Compound  Space group  System  Functional  Atomic volume [Å^3/atom]
Na2CaHfTe4  P2/m  +1% biaxial strain in the (010) plane  HSE06 hybrid DFT  31